Calculated properties

Formula  Symmetry  System  Method  Remark  Result
PtAl2  Fm-3m  Rh on Al's site, rich limits set by the pure elements or spontaneous vacancies, ignoring other compounds  PBEsol on r²SCAN geometries  not checked against measurements  defect formation energy of dissolved Rh, Pt-rich chemical potentials, bulk Rh reference 0.07 eV; defect formation energy of dissolved Rh, Al-rich chemical potentials, bulk Rh reference 1.37 eV
hexagonal tantalum nitride  P-6m2, hexagonal  interstitial I, ground-state configuration, I kicks out N and occupies its site, 4 N + 6 Ta neighbours, host N off lattice sites, I supplied by HI with H2 evolved  PBEsol on rescaled r²SCAN geometries  not checked against measurements; the small cell strains the interstitial, raising its energy  solution energy without ZPE correction 15.44 eV; energy of solution corrected for zero-point vibrations using r2SCAN frequencies 15.49 eV
tetragonal N3 Ta4  I4/mmm, tetragonal  Pd replacing N, rocksalt superstructure with ordered vacancies, minimum over the inequivalent sites  PBEsol on r²SCAN geometries  not checked against measurements  dissolution energy of Pd with bulk Pd and N2 as reference states 7.18 eV
RuAl  Pm-3m  Hf on Al's site  optB86b-vdW on r²SCAN geometries  not checked against measurements  dissolution energy of Hf with elemental bulk Hf and Al as reference states -0.32 eV
TiSi2  Cmcm  Ta on Ti's site, rich limits set by the pure elements or spontaneous vacancies, ignoring other compounds  DFT (r2SCAN)  not checked against measurements  defect formation energy of dissolved Ta, Ti-rich chemical potentials, bulk Ta reference 0.46 eV; defect formation energy of dissolved Ta, Si-rich chemical potentials, bulk Ta reference -0.95 eV
orthorhombic zirconium disilicide  Cmcm, orthorhombic  interstitial P, energetically most favorable site, P supplied by PH3 precursor, H2 given off  RPBE on rescaled r²SCAN geometries  not checked against measurements  solution energy without ZPE correction 3.04 eV; energy of solution corrected for zero-point vibrations using r2SCAN frequencies 2.86 eV
cubic purple plague  Fm-3m, cubic  Os replacing Au  DFT (r2SCAN)  not checked against measurements  dissolution energy of Os with elemental bulk Os and Au as reference states 0.62 eV
cubic Al1 Sc1  Pm-3m, cubic  Os replacing Al, chemical-potential range limited by precipitation of the pure elements or by vacancies forming spontaneously, without other compounds as competing phases  RPBE on r²SCAN geometries  not checked against measurements  defect formation energy of dissolved Os, Sc-rich chemical potentials, bulk Os reference -1.33 eV; defect formation energy of dissolved Os, Al-rich chemical potentials, bulk Os reference -0.46 eV
cubic nickel  Fm-3m, cubic  interstitial P, FM, ground-state site, P–Ni CN = 6, μ_P from PH3 less the released H2  RPBE  not checked against measurements  solution energy without ZPE correction 1.22 eV; heat of solution with zero-point correction 1.07 eV
tetragonal N5 Ta4  I4/m, tetragonal  interstitial Ir  DFT (r2SCAN)  not checked against measurements  E_sol(Ir) vs. bulk Ir 4.45 eV
vitreous Y2O3  -  one H2 molecule, most stable location in one simulation box, center-to-nearest-atom distance in undisturbed glass: 2.28 Å, shortest contact: H···O 2.05 Å  rev-vdW-DF2 on r²SCAN+rVV10 geometries  not checked against measurements; a learned potential made the glass; for the intact gas, which may also react with the glass  incorporation energy relative to the isolated gas species (negative if bound) 0.14 eV
cubic zirconium nitride  Fm-3m, cubic  Sb replacing N  optB86b-vdW on r²SCAN geometries  not checked against measurements  dissolution energy of Sb with bulk Sb and N2 as reference states 9.44 eV
Ta2C  P-3m1  Re on Ta's site  DFT (r2SCAN)  not checked against measurements  dissolution energy of Re with elemental bulk Re and Ta as reference states 1.40 eV
additional iridium atom in the amorphous TiSi2O6 matrix  -  defect charge +2, EF at mid-gap, mean over cells (lowest-energy site in each)  PBEsol on r²SCAN geometries  not checked against measurements; a learned potential made the glass; the glass settled further in some cells  incorporation energy with respect to bulk Ir 3.92 eV; insertion energy relative to an isolated Ir atom -4.46 eV
tetragonal molybdenum disilicide  I4/mmm, tetragonal  V_Mo–Cl complex, Cl coordinated by 5 Si, vacancy formation energy included, Cl referenced to Cl2 gas and removed Mo to elemental Mo  RPBE on rescaled r²SCAN geometries  not checked against measurements; vacancy energies converge slowly with the cell's size in this crystal  solution energy without ZPE correction 6.30 eV; energy of solution corrected for zero-point vibrations using r2SCAN frequencies 6.34 eV
Ni3Si  Pm-3m  Co on Si's site  optB86b-vdW on r²SCAN geometries  not checked against measurements  dissolution energy of Co with elemental bulk Co and Si as reference states 2.44 eV
Pd2Si  P-62m  Sc on Si's site, the lowest of the inequivalent sites  optB86b-vdW on r²SCAN geometries  not checked against measurements  dissolution energy of Sc with elemental bulk Sc and Si as reference states -0.28 eV
orthorhombic titanium monosilicide  Pnma, orthorhombic  W replacing Ti  RPBE on r²SCAN geometries  not checked against measurements  dissolution energy of W with elemental bulk W and Ti as reference states 1.46 eV
extra molybdenum atom in sp² amorphous BN  -  defect charge +3, EF at mid-gap, mean over cells (lowest-energy site in each)  r²SCAN+rVV10 on r²SCAN geometries  not checked against measurements; the glass is a bond-switching model; the guest binds to a flaw of the glass in some cells; the glass settled further in some cells  incorporation energy with respect to bulk Mo 5.47 eV; insertion energy relative to an isolated Mo atom -0.51 eV
RhSi  Pnma  Ge on Rh's site, rich limits set by the pure elements or spontaneous vacancies, ignoring other compounds  DFT (r2SCAN)  not checked against measurements  defect formation energy of dissolved Ge, Rh-rich chemical potentials, bulk Ge reference 3.33 eV; defect formation energy of dissolved Ge, Si-rich chemical potentials, bulk Ge reference 1.64 eV
trigonal Al3 Ni2  P-3m1, trigonal  Si replacing Al, lowest-energy inequivalent site, rich limits bounded by the elemental phases or spontaneous vacancy formation, competing compounds not considered  optB86b-vdW on r²SCAN geometries  not checked against measurements  defect formation energy of dissolved Si, Ni-rich chemical potentials, bulk Si reference -0.91 eV; defect formation energy of dissolved Si, Al-rich chemical potentials, bulk Si reference 0.11 eV
trigonal diniobium nitride  P-31m, trigonal  Sc replacing Nb, chemical-potential range limited by precipitation of the pure elements or by vacancies forming spontaneously, without other compounds as competing phases  DFT (r2SCAN)  not checked against measurements  defect formation energy of dissolved Sc, Nb-rich chemical potentials, bulk Sc reference -0.74 eV; defect formation energy of dissolved Sc, N-rich chemical potentials, bulk Sc reference -2.32 eV
orthorhombic dimolybdenum carbide  Pbcn, orthorhombic  Be replacing C, chemical-potential range limited by precipitation of the pure elements or by vacancies forming spontaneously, without other compounds as competing phases  PBEsol on r²SCAN geometries  not checked against measurements  defect formation energy of dissolved Be, Mo-rich chemical potentials, bulk Be reference 1.50 eV; defect formation energy of dissolved Be, C-rich chemical potentials, bulk Be reference 2.11 eV
tetragonal tungsten disilicide  I4/mmm, tetragonal  V_Si–P complex, P coordination: 5 W + 9 Si, incl. E_f of the Si vacancy, μ_P from P2(g), μ_Si from elemental Si  PBEsol on rescaled r²SCAN geometries  not checked against measurements; vacancy energies converge slowly with the cell's size in this crystal  solution energy without ZPE correction -0.76 eV; energy of solution corrected for zero-point vibrations using r2SCAN frequencies -0.73 eV